DFT results

tantalum vanadium oxide (TaVO5) (space group P4/n, no. 85)
functional: r²SCAN
bulk modulus K: 53 GPa

scandium rhodium telluride (Sc7Rh2Te2) (space group Imm2, no. 44)
functional: r²SCAN+rVV10
bulk modulus K: 84 GPa

scandium platinum silicide (ScPt2Si) (space group Cmcm, no. 63)
functional: r²SCAN
bulk modulus K: 189 GPa

In2AsSe (space group P4/mmm)
functional: GGA-PBEsol
bulk modulus K: 68 GPa

Cu2SiSe2S (space group Imm2, no. 44)
functional: r²SCAN+rVV10
bulk modulus K: 80 GPa

palladium germanide (Pd13Ge2) (space group P-1, no. 2)
functional: r²SCAN
bulk modulus K: 167 GPa

Sc2CBi (space group P63/mmc, no. 194)
functional: r²SCAN+rVV10
bulk modulus K: 100 GPa

orthorhombic Y2TiO5
functional: GGA-PBEsol
bulk modulus K: 145 GPa

molybdenum aluminum germanide (Mo2AlGe3) (space group P1, no. 1)
functional: r²SCAN
bulk modulus K: 178 GPa

hafnium iron antimonide (Hf5FeSb2) (space group I4/mcm, no. 140)
functional: r²SCAN
bulk modulus K: 120 GPa

CdZn4Se4S (space group Imm2, no. 44)
functional: r²SCAN+rVV10
bulk modulus K: 67 GPa

MgBe2As2 (space group P-3m1)
functional: r²SCAN+rVV10
bulk modulus K: 83 GPa

CaFePH (space group P4/nmm, no. 129)
functional: r²SCAN
bulk modulus K: 60 GPa

Co-Zn compound CoZn4 (space group P213, no. 198)
functional: r²SCAN+rVV10
bulk modulus K: 115 GPa

Nb-Ni compound Nb3Ni2 (space group I4/mmm, no. 139)
functional: r²SCAN
bulk modulus K: 192 GPa

Mg-Cu compound MgCu3 (space group Pmmn, no. 59)
functional: r²SCAN
bulk modulus K: 106 GPa